Calculated properties

- monoclinic HfO$_2$ ($\bar{1}$11) surface after fluorination (18.3 × 10¹⁴ F atoms/cm²), surface Hf atom (bonded to 3 O and 3 F, and to Cl of the adsorbate; 2.2 Å below the adsorbate-free surface's top heavy atom) beside intact adsorbed SiMe3Cl, adsorbed at a surface density of 0.76 × 10¹⁴ per cm²: HSE06 ΔSCF on r2SCAN+rVV10 geometries (remark: its lab check passed, but had no case like this; the surface is metastable, as it has a lower form; its calibration, in a metal, may not carry over; a bond of the surface opens; less sure for a transition metal in a compound) Hf 4f7/2 core ionization energy (relative to the vacuum level of the surface with no adsorbate, calibrated using one experimental peak) 24.79 eV
- silanol-terminated SiO$_2$ (α-cristobalite, (101) face) with 4.9 single ≡Si–OH sites per nm², Hf atom (in C3H9HfO3; bonded to 3 O, and to 2 O of the surface) of the adsorbed product of the step O-H* + Hf(OMe)4 → O-Hf(OMe)3* + MeOH, adsorbed at a surface density of 0.61 × 10¹⁴ per cm²: r2SCAN ΔSCF on r2SCAN+rVV10 geometries (remark: its lab check passed, but had no case like this; its calibration, in a metal, may not carry over; the product may have lower forms; less sure for a transition metal in a compound) Hf 4f7/2 core ionization energy (relative to the vacuum level of the surface with no adsorbate, calibrated using one experimental peak) 22.24 eV
- GaN(10$\bar{1}$0) fully covered with Ga-NH$_2$ and N-H groups (one NH$_2$ per top Ga, one H per top N), Hf atom (in Cl3Hf; bonded to 3 Cl, and to 2 N of the surface) of the adsorbed product of the step N-H* + HfCl4 → N-HfCl3* + HCl, adsorbed at a surface density of 1.01 × 10¹⁴ per cm²: PBEsol ΔSCF on r2SCAN+rVV10 geometries (remark: its lab check passed, but had no case like this; its calibration, in a metal, may not carry over; the product may have lower forms; less sure for a transition metal in a compound) Hf 4f7/2 core ionization energy (relative to the vacuum level of the surface with no adsorbate, calibrated using one experimental peak) 20.15 eV
- (0001) face of beta-Si$_3$N$_4$ bearing 6.0 NH$_2$ and 6.0 NH species per square nanometre, Hf atom (in F5H5HfN3W; bonded to 3 N and F, and to 3 N of the surface) of the adsorbed product of the step Hf-N-H* + WF6 → Hf-N-WF5* + HF (earlier: HfCl4 binds at N-H and loses Cl as HCl, then NH3 replaces the grafted group's Cl with NH2, releasing HCl (three times)), adsorbed at a surface density of 0.67 × 10¹⁴ per cm²: r2SCAN ΔSCF on r2SCAN+rVV10 geometries (remark: its lab check passed, but had no case like this; its calibration, in a metal, may not carry over; the product may have lower forms; less sure for a transition metal in a compound) Hf 4f7/2 core ionization energy (relative to the vacuum level of the surface with no adsorbate, calibrated using one experimental peak) 19.87 eV
- pristine TiN(100), Hf atom (bonded to 4 F, and to N of the surface) of intact adsorbed HfF4, adsorbed at a surface density of 0.86 × 10¹⁴ per cm²: RPBE ΔSCF on r2SCAN+rVV10 geometries (remark: its lab check passed, but had no case like this; its calibration, in a metal, may not carry over; less sure for a transition metal in a compound) Hf 4f7/2 BE (vs. E$_F$, one-point calibration to experiment) 16.36 eV
- clean monoclinic ZrO$_2$($\bar{1}$11) slab, Hf atom (in Cl2Hf; bonded to 2 Cl, and to 3 O of the surface) of the adsorbed product of the step HfCl3* → HfCl2* + Cl* (earlier: HfCl4 dissociates at its bond to Cl), adsorbed at a surface density of 0.75 × 10¹⁴ per cm²: HSE06 ΔSCF on r2SCAN+rVV10 geometries (remark: its lab check passed, but had no case like this; its calibration, in a metal, may not carry over; the product may have lower forms; less sure for a transition metal in a compound) Hf 4f7/2 core ionization energy (relative to the vacuum level of the surface with no adsorbate, calibrated using one experimental peak) 21.96 eV
- hydroxylated α-Al$_2$O$_3$(0001) surface with 15.3 bridging OH groups per nm², Hf atom (bonded to 4 O, and to 3 O of the surface) of intact adsorbed Hf(OMe)4, adsorbed at a surface density of 0.73 × 10¹⁴ per cm²: r2SCAN ΔSCF on r2SCAN+rVV10 geometries (remark: its lab check passed, but had no case like this; its calibration, in a metal, may not carry over; less sure for a transition metal in a compound) Hf 4f7/2 core ionization energy (relative to the vacuum level of the surface with no adsorbate, calibrated using one experimental peak) 20.14 eV
- Mo(110) surface with a 1/2 ML (2×1) oxygen overlayer in threefold sites, Hf atom (bonded to 4 N, and to 2 O of the surface) of intact adsorbed Hf(NMe2)4, adsorbed at a surface density of 0.89 × 10¹⁴ per cm²: r2SCAN ΔSCF on r2SCAN+rVV10 geometries (remark: its lab check passed, but had no case like this; partly dissociated, with a bond stretched by over 18%; its calibration, in a metal, may not carry over; at best metastable, as a reacted form is lower; less sure for a transition metal in a compound) Hf 4f7/2 BE (vs. E$_F$, one-point calibration to experiment) 15.92 eV
- (2×2)-O_hcp/Ru(0001) at θ_O = 0.25, Hf atom (bonded to 4 F, and to O of the surface) of intact adsorbed HfF4, adsorbed at a surface density of 0.99 × 10¹⁴ per cm²: RPBE ΔSCF on r2SCAN+rVV10 geometries (remark: its lab check passed, but had no case like this; its calibration, in a metal, may not carry over; less sure for a transition metal in a compound) Hf 4f7/2 BE (vs. E$_F$, one-point calibration to experiment) 16.32 eV
- gaseous tetrakis(dimethylamido)hafnium (Hf(NMe2)4), Hf atom (bonded to 4 N), isolated-molecule calculation: HSE06 ΔSCF on r2SCAN+rVV10 geometries (remark: its lab check passed, but lacked some of these elements; its calibration, in a metal, may not carry over; less sure for a transition metal in a compound) hafnium 4f7/2 ionisation energy referred to the vacuum level and calibrated against one measured line 20.19 eV
- clean C54-TiSi$_2$(001), Hf atom (bonded to 4 Cl, and to 2 Si and 2 Ti of the surface) of intact adsorbed HfCl4, adsorbed at a surface density of 0.64 × 10¹⁴ per cm²: RPBE ΔSCF on r2SCAN+rVV10 geometries (remark: its lab check passed, but had no case like this; the thin slab distorts; the surface is metastable, as it has a lower form; partly dissociated, with a bond stretched by over 18%; its calibration, in a metal, may not carry over; less sure for a transition metal in a compound) Hf 4f7/2 BE (vs. E$_F$, one-point calibration to experiment) 15.17 eV
- (OH + H)/Si$_{0.5}$Ge$_{0.5}$(100) (Si–OH and Ge–H on each dimer, alternate sides of the row), Hf atom (in C6H18HfN3; bonded to 3 N, and to O of the surface) of the adsorbed product of the step O-H* + Hf(NMe2)4 → O-Hf(NMe2)3* + HNMe2, adsorbed at a surface density of 0.82 × 10¹⁴ per cm²: PBEsol ΔSCF on r2SCAN+rVV10 geometries (remark: its lab check passed, but had no case like this; one random arrangement of the alloy; its calibration, in a metal, may not carry over; the product may have lower forms; less sure for a transition metal in a compound) Hf 4f7/2 core ionization energy (relative to the vacuum level of the surface with no adsorbate, calibrated using one experimental peak) 19.43 eV
- Si(100)-(2×1):H,OH with one of each on every dimer and all OH along the same edge of the row, Hf atom (in C6H16HfN2; bonded to 2 N, and to 2 O of the surface) of the adsorbed product of the step O-H* + O-Hf(NEtMe)3* → (O)2Hf(NEtMe)2* + HNEtMe (earlier: Hf(NEtMe)4 binds at O-H and loses NEtMe as HNEtMe), adsorbed at a surface density of 0.85 × 10¹⁴ per cm²: HSE06 ΔSCF on r2SCAN+rVV10 geometries (remark: its lab check passed, but had no case like this; its calibration, in a metal, may not carry over; the product may have lower forms; less sure, as electrons probably drifted into a level that the hole pulls down; less sure for a transition metal in a compound) Hf 4f7/2 core ionization energy (relative to the vacuum level of the surface with no adsorbate, calibrated using one experimental peak) 20.26 eV
- clean W(110), Hf atom (in Br4Hf; bonded to 4 Br, and to 4 W of the surface) of reacted HfBr4 (split into Br2Hf (on W) and 2 × Br (on W)), adsorbed at a surface density of 0.88 × 10¹⁴ per cm²: r2SCAN ΔSCF on r2SCAN+rVV10 geometries (remark: its lab check passed, but had no case like this; its calibration, in a metal, may not carry over; other products may be lower; less sure for a transition metal in a compound) Hf 4f7/2 BE (vs. E$_F$, one-point calibration to experiment) 15.07 eV